DFT results

compound & symmetry & system & theory & remark & result \\
\hline
Al3Ir & P63/mmc & interstitial nitrogen & DFT (r2SCAN) & the lattice has imaginary phonons in one or more functionals & relaxation volume in a 192-site supercell 6.7 Å3; separation between the defect atom and its nearest Al neighbour 1.90 Å; Bader charge on the N point-defect atom -2.66 e \\
gaseous MoBr2(CO) & - & name: dibromo(carbonyl)molybdenum & r2SCAN-D4//ωB97X-D3(BJ) & not checked against measurements & vertical ionization energy 8.29 eV; ionization energy (adiabatic) 7.99 eV; electron affinity (vertical) 2.22 eV; adiabatic EA 2.58 eV; vertical detachment energy of the anion 2.75 eV \\
fluorinated wurtzite ZnO(10-10), with 11.9 F per nm² & - & reaction Zn(acnac)* + F* → Zn vacancy + ZnF(acnac)(g) (acnac = 4-iminopent-2-en-2-olate) at a top Zn atom (originally bonded to 4 F and 1 O), 1.34 nm² cell & RPBE//r2SCAN+rVV10 & not checked against measurements; the surface is metastable, as it has a lower form & ΔE_des of the etch product 0.15 eV \\
gas-phase reaction [GaH2(OH)]2 → 2 GaH2(OH) & - & - & a collision-limit estimate on ωB97M(2)//PBE0-D3(BJ) & not checked against measurements & upper bound on log10(k∞/s⁻¹) at 200 °C -0.7; upper bound on log10(k∞/s⁻¹) at 300 °C 2.7; upper bound on log10(k∞/s⁻¹) at 400 °C 5.0 \\
Re(0001) with 5.7 Cl per nm² on its terrace & - & etch step *ReCl3 + *Cl → ReCl4(g) (the Re is an adatom, and takes Cl from the terrace), 1.05 nm² cell & transition-state theory on r2SCAN+rVV10 & not checked against measurements; the products lie above the transition state & base-10 logarithm of the rate constant over the barrier, in s⁻¹, at 25 °C 9.4; base-10 logarithm of the rate constant over the barrier, in s⁻¹, at 250 °C 10.8; base-10 logarithm of the rate constant over the barrier, in s⁻¹, at 600 °C 11.5 \\
bare Pt(111) & - & one impact of a neutral 6.8 eV Xe atom, incident at 45° from the normal, on a line that passes 1.17 Å from Pt at the top and 1.94 Å from Pt at the top, slab at 0 K, depths below the host's highest atom, negative above it & r2SCAN molecular dynamics & one trajectory, not a mean & projectile depth at 1.3 fs -4.24 Å; projectile depth at 24 fs -3.72 Å; projectile depth at 44.4 fs -3.26 Å; projectile depth at 64.9 fs -2.80 Å; projectile depth at 85.9 fs -2.35 Å; projectile depth at 108.7 fs -1.96 Å \\
the gas-phase reaction GeMe3(NHMe) → GeMe3 + NHMe & - & - & a collision-limit estimate on ωB97M-V//PBE0-D3(BJ) & not checked against measurements & upper bound on log10(k∞/s⁻¹) at 200 °C -18.5; upper bound on log10(k∞/s⁻¹) at 300 °C -12.0; upper bound on log10(k∞/s⁻¹) at 400 °C -7.5 \\
free pair of neutral cadmium and tantalum atoms & - & stationary Cd atom bombarded by Ta at the stated lab energy, classical treatment, repulsive wall only, lowest state found & scalar-relativistic r2SCAN & not checked against measurements & nuclear stopping cross-section εn at an incident energy of 261 eV 653 eV Å²; nuclear stopping cross-section εn at an incident energy of 783 eV 1270 eV Å²; nuclear stopping cross-section εn at an incident energy of 2610 eV 2470 eV Å²; nuclear stopping cross-section εn at an incident energy of 7829 eV 4190 eV Å² \\